Computed values

formula, symmetry, case, theory, result
Fe5Sn, P-3m1, -, r2SCAN, shear elastic modulus 56 GPa; Young's modulus (Y) 149 GPa
Mg2Ni2H, Cmce, "(010) facet, treated as non-magnetic", r2SCAN, work function 3.91 eV